MgLuScIn in F-43m by DFT (PBEsol) → elastic constant C44 66.24 GPa, Drude plasma energy (mean over directions) 3.048 eV, resistivity times mean free path, ρλ (mean over directions) 18.68 10⁻¹⁶ Ω m², Poisson's ratio (Hill average) 0.286
Sr<sub>2</sub>MgN<sub>6</sub>C<sub>6</sub>O<sub>6</sub> in R-3 by r2SCAN+D3(BJ)-ATM → mean electronic relative permittivity 3.263, long-wavelength refractive index (mean over directions) 1.806, birefringence (extraordinary less ordinary index) -0.304
Al<sub>2</sub>Ga<sub>2</sub>P<sub>2</sub>BiSb in Pmm2 by DFT (PBEsol) → formation energy -0.16 eV per atom
CaCd2Sb2 in P-3m1, at 2 GPa by DFT (PBEsol) → lowest optical phonon at the zone centre (negative if imaginary) 49.30 cm⁻¹
Ti<sub>2</sub>Pb in P6<sub>3</sub>/mmc by PET-OMat-S (machine-learned potential) → shear modulus (Hill average) 42.23 GPa, Young's modulus (Hill average) 111.1 GPa, elastic constant C11 160.8 GPa, elastic constant C12 106.2 GPa, elastic constant C13 33.10 GPa, elastic constant C33 235.2 GPa
trichromium silicide (Cr<sub>3</sub>Si) in Pm-3n by BLYP → density of states within about 0.2 eV of the Fermi level 0.746 states/eV per atom
La<sub>2</sub>CdCuSi<sub>2</sub> in P-6m2 by HSE06 hybrid DFT (remark: without LO-TO splitting) → highest zone-center phonon frequency 327 cm⁻¹
Co2RhNi3Mg6 in Immm, +2% biaxial strain in the (001) plane, other dimensions held by r2SCAN meta-GGA (remark: without LO-TO splitting) → highest zone-center phonon frequency 326 cm⁻¹
InBiTe<sub>2</sub> in R3m by vdW-DF2 (remark: doubtful) → hole mass (harmonic mean over directions) 0.394 m_e
AgBSe<sub>2</sub> in C2/c by vdW-DF3-opt1 → volume 20.0 Å³ per atom
Nb<sub>3</sub>Ru in Pm-3n by DFT-LDA → computed band gap 0.00 eV
Cs2H2FCl3 in Fmm2 by r2SCAN meta-GGA → lattice constant a 8.749 Å, lattice constant b 10.00 Å, lattice constant c 10.29 Å, density 2.899 g/cm³, mean distance to the nearest neighbour 1.933 Å, shortest distance from Cs to its first shell of neighbours 3.490 Å
L12 TaRh3 in Pm-3m, -2.4% uniaxial strain along [001] by WC → density of states within about 0.2 eV of the Fermi level 0.533 states/eV per atom, mean Fermi velocity 5.289 10⁵ m/s
SnGe<sub>5</sub>Si<sub>2</sub> in Pmm2 by PET-OMat-S (machine-learned potential) → formation energy 0.05 eV per atom
Sn<sub>2</sub>PbO<sub>6</sub> in Cm by SevenNet-l3i5 (machine-learned potential) → shear modulus (Hill average) 38.36 GPa, Young's modulus (Hill average) 101.8 GPa, highest zone-centre vibration of the computed cell 668.6 cm⁻¹, energy of mixing from PbO2 and SnO2 in the C2/m structure 14.13 meV/atom, Poisson's ratio (Hill average) 0.327, longitudinal speed of sound in a polycrystal 4.566 km/s
B2 IrAl in Pm-3m, (110) in-plane biaxial strain of +1.5% by MACE-MPA-0 (machine-learned potential) → volume 13.9 Å³ per atom